Tl$_5$TaO$_5$ (thallium tantalum oxide) (Cmc2$_1$) by r2SCAN meta-GGA => effective mass of electrons 0.89 mₑ
TiP2Se2S4 (Fdd2) by r2SCAN+rVV10 => magnetization M 0.00 μ_B/atom